Calculated properties

Within RPBE on rescaled rev-vdW-DF2 geometries, Nb-substituted CoSi2(110) (one Co replaced in the terminating Co/Si plane) (remark: the same calculation in rev-vdW-DF2 missed its lab check on pure metals) is found to have a substitution energy (Nb taken from solid Nb, Co returned to ferromagnetic solid Co) of 1.03 eV.
the reaction Al(iPr-amd)Cl* → Al(iPr-amd)* + Cl* on Al/Cu-terminated η2-CuAl(001) (axes b < c < a) (iPr-amd: N,N'-diisopropylacetamidinate) was studied in r2SCAN+rVV10//rev-vdW-DF2 (remark: the same calculation in rev-vdW-DF2 missed its lab check), where its activation barrier from the adsorbed reactant equals 1.13 eV.
An O atom (bonded to 1 Ga at 1.82 Å and 2 Zn at 1.84 to 1.93 Å; 4.4 Å from the defect's centre; 1.3 Å into the amorphous InGa3Zn2O8 from the interface) at an O vacancy with added N (charge -1; 1.0 Å into the amorphous HfO2 from the interface) in a stack of amorphous HfO2 film on amorphous InGa3Zn2O8 was studied in r2SCAN ΔSCF on HSE06 geometries (remark: atoms' shifts narrowly missed their lab check; one small model of the interface), where its core-level O 1s binding-energy shift (relative to the same atom without the defect) equals -0.12 eV.
Within PBE0-D3(BJ) on r2SCAN+rVV10 geometries, one H2O molecule in amorphous CaMgSi2O6 (remark: not checked against measurements; a learned potential made the glass; for the intact gas, which may also react with the glass) is found to have a solution energy at the lowest site (from the free gas, negative if bound, median over 5 cells) of -1.18 eV.
La on Al's site near the interface of amorphous Al2O3 on amorphous InGa3Zn2O8 (0.4 Å into the amorphous InGa3Zn2O8 from interface 1, at a site bonded to 5 O) was studied in TASK (remark: one site in one model; a metastable level in HSE06; includes a wider rearrangement of the stack; involves a charge at which the stack's own anions bond to each other; not converged with the cell's size), where its transition level above valence band of amorphous InGa3Zn2O8 (+2/+1) equals 1.24 eV.
Al on Si's site next to a vacancy of O in ZrSiO4 (space group I41/amd) (charge +2, spin 1/2, about C1 symmetry, nucleus: O with 1 Si at 1.62 Å and 2 Zr at 2.14 to 2.28 Å, 2.61 Å from the atom with the most spin) was studied in PBEsol on HSE06 geometries, where its isotropic ¹⁷O hyperfine coupling a equals -8.60 MHz, its axial ¹⁷O hyperfine coupling b (A∥ = a + 2b) equals -8.74 MHz, its quadrupole coupling eQVzz/h of ¹⁷O equals 2.49 MHz and its net spin on the atom (in its Voronoi cell) equals 0.052 electrons.
Within binary-encounter-Bethe (BEB) theory on G0W0 levels//ωB97X-D3(BJ), gaseous Hf(iPr)(NMe2)3 (name: tris(dimethylamido)(isopropyl)hafnium) (remark: not checked against measurements) is found to have an electron-impact ionization rate coefficient (Maxwellian electrons, kT = 2 eV) of 1.8e-15 m³/s, an electron-impact ionization rate coefficient (Maxwellian electrons, kT = 3 eV) of 1.1e-14 m³/s, an electron-impact ionization rate coefficient (Maxwellian electrons, kT = 5 eV) of 6.4e-14 m³/s and an electron-impact ionization rate coefficient (Maxwellian electrons, kT = 10 eV) of 3e-13 m³/s.
6L WSe2 with layer sequence AbA–BcB–AbA–CaC–AbA–BcB (bottom to top) (sites labeled bottom to top, uppercase for anions and lowercase for cations) was studied in optB86b-vdW (remark: not checked against measurements; sensitive to the choice of valence shells), where its interlayer binding energy (per interface) equals 24.85 meV/Å².
Within r2SCAN+rVV10//rev-vdW-DF2, CH2CCHC adsorbed on Ir(100) (remark: the same calculation in rev-vdW-DF2 missed its lab check) is found to have a formation energy (against CH4(g) and H2(g)) of 3.78 eV.
Within r2SCAN ΔSCF on r2SCAN+rVV10 geometries, a Ru atom (in CHO2Ru; bonded to 2 O, and to 2 O of the surface) of the adsorbed product of the step O-Ru(C5H5)* + HCOOH → O-Ru(O2CH)* + CpH (earlier: RuCp2 binds at O-H and loses Cp as CpH) on low-cristobalite SiO2 (101) facet terminated by single silanols at 4.9/nm² (surface coverage 0.61 nm⁻²) (remark: not checked against measurements; the product may have lower forms; about the mean of a spin-split line; less sure for a transition metal in a compound) is found to have a core-level Ru 3d5/2 binding-energy shift (relative to Ru bonded to 10 C in gaseous RuCp2) of 1.97 eV, an initial-state part of the Ru 3d5/2 shift (relative to Ru bonded to 10 C in gaseous RuCp2) of 1.62 eV and a final-state (screening) part of the Ru 3d5/2 shift (relative to Ru bonded to 10 C in gaseous RuCp2) of 0.35 eV.
Within PBEsol on HSE06 geometries, Fe on Ga's site with added H (charge +1; spin moment 5 μB; 1.6 Å into the amorphous InGaZnO4 from the interface; nearest its centre are Zn at 1.5 Å, O at 1.6 Å and O at 2.0 Å) in a stack of amorphous Al2O3 film on amorphous InGaZnO4 (remark: atoms' shifts narrowly missed their lab check; one small model of the interface) is found to have an initial-state Ga 2p binding-energy shift caused by the defect (one atom 2.7 Å from the defect's centre) of 0.25 eV, an initial-state Ga 2p binding-energy shift caused by the defect (one atom 3.1 Å from the defect's centre) of 0.61 eV, an initial-state Al 2p binding-energy shift caused by the defect (one atom 3.8 Å from the defect's centre) of 0.38 eV, an initial-state O 1s binding-energy shift caused by the defect (one atom 3.8 Å from the defect's centre) of 0.30 eV, an initial-state O 1s binding-energy shift caused by the defect (one atom 3.9 Å from the defect's centre, the lower in value of 2 sorts there) of 0.31 eV and an initial-state O 1s binding-energy shift caused by the defect (one atom 3.9 Å from the defect's centre, the higher in value of 2 sorts there) of 0.67 eV.
The Be_Al defect in α-alumina (charge +1, spin 1, about C1 symmetry, nucleus: Al with 6 O at 1.84 to 2.02 Å, 1.98 Å from the atom with the most spin) was studied in r2SCAN on HSE06 geometries, where its quadrupole coupling eQVzz/h of ²⁷Al equals 4.43 MHz and its net spin on the atom (in its Voronoi cell) equals -0.011 electrons.
Within r2SCAN, an O atom (bonded to 1 In and 2 Ga; 2.66 Å from the defect) at an O vacancy holding one H (charge +1; as H on metal; the missing O was bonded to 1 In and 2 Ga; nearest metals Ga at 1.8 Å, Ga at 1.9 Å, In at 2.1 Å, Ga at 3.0 Å and Ga at 3.3 Å) in a-In-Ga-O (cation ratio In:Ga = 1:2) (remark: such values missed their lab check; a learned potential made the glass) is found to have a quadrupole coupling C_Q of ¹⁷O of 5.64 MHz and a field-gradient asymmetry η of 0.22.
An O atom (bonded to 3 Hf at 2.02 to 2.29 Å; 2.5 Å from the defect's centre; 4.5 Å into the amorphous HfO2 from the SiO2/HfO2 interface nearest the channel's lower face) at an O vacancy (charge 0; 4.8 Å into the amorphous HfO2 from the SiO2/HfO2 interface nearest the channel's upper face) in a stack of HfO2/SiO2 on Si(110) was studied in HSE06 ΔSCF (remark: atoms' shifts narrowly missed their lab check; one small model of the interface), where its core-level O 1s binding-energy shift (relative to the same atom without the defect) equals 0.14 eV.
Within PBEsol (partly with r2SCAN force constants) + T-matrix and Boltzmann transport, the Ba_C defect in 4H-silicon carbide (space group P63mc, #186) (4H polytype, hexagonal carbon site, q = +2, 2 unpaired spins, without phonon-carrier scattering, defect density 1e20 cm⁻³) (remark: the same calculation in r2SCAN missed its lab check on dopants that give free carriers; leaves out scattering by the defect's spin or reorientation; from a small supercell, whose images affect the defect strongly; sensitive to a small gap between the defect's levels) is found to have a mean phonon-defect scattering rate from the mass change alone (2 THz) of 2.3 ns⁻¹, a mean phonon-defect scattering rate from the mass change alone (3 THz) of 22 ns⁻¹, a mean phonon-defect scattering rate from the mass change alone (4 THz) of 240 ns⁻¹, a mean phonon-defect scattering rate from the mass change alone (6 THz) of 170 ns⁻¹, a mean phonon-defect scattering rate from the mass change alone (8 THz) of 67 ns⁻¹ and a mean phonon-defect scattering rate from the mass change alone (12 THz) of 85 ns⁻¹.
Within r2SCAN molecular dynamics, the recoil ejection of Si from the surface of Si(100)-(2×1):OH,H (one OH and one H per dimer, same-side OH ordering along the row) (surface-normal outward recoil, Er = 14.11 eV, Si with 4 Si-Si bonds to the surface, 3.26 Å below the topmost atom, lateral cell 1.18 nm², 0 K, one trajectory) is found to have a gain in potential energy (at 53.76 fs) of 8.08 eV, a gain in potential energy (at 65.36 fs) of 8.90 eV, a gain in potential energy (at 77.36 fs) of 9.84 eV, a gain in potential energy (at 90.86 fs) of 9.73 eV, a gain in potential energy (at 105.86 fs) of 10.10 eV and a gain in potential energy (at 120.86 fs) of 10.44 eV.
the aqueous cleavage of the Al-O bond of [AlF2(H2O)3-OH2]⁺ by water (H₂O/H₂O exchange in pure water, 3 explicit waters in addition to the reactants) was studied in PBE0-D3(BJ)/SMD//B3LYP-D4 (remark: this method missed its lab check; the change with temperature is unreliable; ωB97M-V's barriers on metals are below measured ones), where its log10 of the Eyring rate per bond in s⁻¹ (80 °C, in pure water) equals 7.5.
Within HSE06, Pca2₁ Hf0.5Zr0.5O2 with 6.25% Y on cation sites and 3.12% Cl on anion sites (fully relaxed, one Hf15Zr15Y2O62Cl2 special quasirandom structure (SQS), single-domain, x_1 along the long axis and x_3 along P, with P referenced to fluorite) (remark: not checked against measurements) is found to have a piezoelectric constant e33 of -1.57 C/m², a piezoelectric constant e31 of -2.13 C/m², a piezoelectric constant e32 of -1.77 C/m², a piezoelectric constant e15 of -0.35 C/m² and a piezoelectric constant e24 of 0.47 C/m².
Sc on Hf's site next to Si on Hf's site in HfO2 (space group Pca21) (charge -2, spin 1/2, about C1 symmetry, nucleus: O with 1 Si at 1.69 Å, 1 Sc at 2.13 Å and 1 Hf at 2.17 Å, 1.69 Å from the atom with the most spin) was studied in DD-PBE0 on HSE06 geometries (remark: the electron may be partly the host's own), where its isotropic ¹⁷O hyperfine coupling a equals -47.2 MHz, its axial ¹⁷O hyperfine coupling b (A∥ = a + 2b) equals -8.70 MHz and its net spin on the atom (in its Voronoi cell) equals 0.053 electrons.
A surface Ga atom (bonded to 3 O, and to N of the adsorbate; level with the adsorbate-free surface's top heavy atom) beside the adsorbed product of the step NH3 → NH2* + H* (NH3 dissociates at a bond to H) on bare β-Ga2O3(010) (coverage 0.73 per nm²) was studied in PBEsol ΔSCF on r2SCAN+rVV10 geometries (remark: its lab check passed, but had no case like this; the surface is metastable, as it has a lower form; the product may have lower forms), where its core-level Ga 2p3/2 binding-energy shift (relative to the substrate's own line) equals -0.01 eV.
An In atom (bonded to 4 O; to 5 O without the defect; 2.59 Å from the defect) at interstitial H (charge -1; as a hydroxyl; nearest metals In at 2.6 Å, In at 2.7 Å, Ga at 2.7 Å, In at 2.8 Å and In at 3.0 Å) in a-In–Ga–Zn–O with cation ratio In:Ga:Zn = 2:1:2 was studied in HSE06 on r2SCAN geometries (remark: such values missed their lab check, which had only other elements; a learned potential made the glass; it may ionize in a larger cell; metals trap two of the electrons, and in HSE06 such forms are almost never as stable as charge +1; includes a lasting rearrangement of the glass; the sign means little, as η is near 1), where its quadrupole coupling C_Q of ¹¹⁵In equals -167 MHz.
Within LAK ΔSCF on r2SCAN geometries, a Zn atom (with a share of the trapped electrons; neighbours O at 1.96, 2.02 and 2.03 Å; nearest metal Zn at 2.40 Å; 1.83 Å from the defect) at an O vacancy holding one H (charge -1; as H on metal; the missing O was bonded to 4 Zn; nearest metals Zn at 1.6 Å, Zn at 1.8 Å, Zn at 1.8 Å, Zn at 2.3 Å and Zn at 3.1 Å) in amorphous In-Ga-Zn oxide (In:Ga:Zn = 1:3:6) (remark: not checked against measurements; a learned potential made the glass; metals trap two of the electrons, and in HSE06 such forms are almost never as stable as charge +1; without the cell's charged background, about 0.2 eV higher per unit of positive charge) is found to have a core-level Zn 2p binding-energy shift (relative to its element's mean in the defect-free film) of -0.37 eV.
oxygen vacancy in amorphous tin–zinc oxide (Sn:Zn atomic ratio 1:1) (mean value over the sites) was studied in r2SCAN (remark: a learned potential made the glass; not checked against measurements; the RPA puts such levels lower in energy; some of its traps are shallow in r2SCAN, and may ionise in a larger cell), where its transition level below conduction band (+2/0) equals -0.18 eV, its transition level below conduction band (+2/0, after any downhill hop at each charge) equals -0.41 eV and its transition level below conduction band (+2/0, with both charges kept at one site) equals -0.03 eV.
the (41-53) twin boundary in WC-type WC was studied in r2SCAN (remark: not checked against measurements), where its excess volume per area equals 0.23 Å.